DFT results

When outward diffusion of N at the Ru(10-11) surface (the most weakly bound atom of an adsorbed layer of 10.6 N atoms/nm² (7 per cell), with the others left on the surface, from its most stable site 2.15 to 4.3 Å deep to that up to 2.15 Å deep) is calculated with r²SCAN+rVV10 + harmonic transition-state theory on rescaled rev-vdW-DF2 geometries and vibrations (remark: not checked against measurements), the decadic logarithm of the 200 °C rate coefficient in s⁻¹ is 4.7, the decadic logarithm of the 300 °C rate coefficient in s⁻¹ is 6.2 and the decadic logarithm of the 400 °C rate coefficient in s⁻¹ is 7.1.
We ran RPBE + harmonic transition-state theory on rescaled rev-vdW-DF2 geometries and vibrations on outward diffusion of P at the Cu(100) surface (1.7 P atoms/nm², from its most stable site 2.15 to 4.3 Å deep to that on the surface) (remark: not checked against measurements; the saddle leads to a state with a displaced host atom) and found that its decadic logarithm of the 200 °C rate coefficient in s⁻¹ is 11.1, its decadic logarithm of the 300 °C rate coefficient in s⁻¹ is 11.4 and its decadic logarithm of the 400 °C rate coefficient in s⁻¹ is 11.6.
We ran transition-state theory on r²SCAN+rVV10 on the reaction Ge-Se + H2S → Ge-SH + H-Se of one molecule with one Ge-Se bond in amorphous-phase GeSe2 (attack on Ge bonded to 4 Se, cleaving one typical 2.36 Å bond to Se that bridges 2 Ge at 102°) (remark: not checked against measurements; a learned potential made the glass; may be several orders of magnitude too high; no tunnelling or back reaction) and found that its log₁₀ k (k in s⁻¹, from the reactant complex, 25 °C) is 3.7 and its reaction rate per bond at 25 °C in equilibrium with a gas reservoir at 1 bar (log10 of the value in s⁻¹) is -12.6.
We ran transition-state theory on r²SCAN+rVV10 on the reaction Zn-O + HF → Zn-F + H-O of one molecule with one Zn-O bond in amorphous Zn2SiO4 (at one 1.95 Å bond picked as typical, with the attacked Zn bonded to 4 O, and the leaving O to 1 Si and 2 Zn at angles of 109° and 135° to the bond) (remark: not checked against measurements; a learned potential made the glass; other bonds change too; the search is unsure in glasses with a metal; includes the molecule's move from another atom, where it may react more easily; rough, as the saddle's unstable mode wasn't resolved; the attacked bond doesn't fully break; a higher saddle may lie on the way; no tunnelling or back reaction) and found that its log₁₀ k (k in s⁻¹, from the reactant complex, 400 °C) is 5.0 and its log₁₀ k (k in s⁻¹, from the reactant complex, 900 °C) is 8.2.